Simulation summary

Crystal; Symmetry; Theory; Remark; ΔE_f [eV per atom]
FeCaOS; Cmc2_1; GGA-PBEsol; -; -1.67
Cu6GdLaCa; P6_3/mmc; r2SCAN meta-GGA; -; -0.15
Ga4Zr4TiHf; P4/m; PET-OMat-S (machine-learned potential); -; -0.51
IrTiGe; Pnma; MACE-MPA-0 (machine-learned potential); -; -0.72
SnIn2STe2; P3m1; optPBE-vdW; -; -0.36
Pd2AgAuZn; Cmcm; HSE06 hybrid DFT; -; -0.42
TaNiCu2; Pmmn; DFT-LDA; doubtful: it includes the strain energy of another functional's geometry; -0.06
C2H12Al2N2; P2_1/c; rVV10; -; -0.18
SnC; P3m1; PBEsol+D3(BJ); doubtful: it includes the strain energy of another functional's geometry; 0.69
Zn6Mg2Sr; Immm; r²SCAN+SOC; doubtful: it includes the strain energy of another functional's geometry; -0.10
TiZrFr8Te8; Amm2; GGA-PBEsol; -; -0.95
RbCsTeSe; P3m1; HSE06 hybrid DFT; -; -1.02
AgV6Se8; R-3; SevenNet-l3i5 (machine-learned potential); -; -0.64
Tb3Eu2BSi3; P63/mcm; PBE+U; -; -0.34
MnGeN2; P63/mmc; HSE06 hybrid DFT; -; 0.24
Ni5Cu5Co2; C2/m; GGA-PBEsol; -; 0.07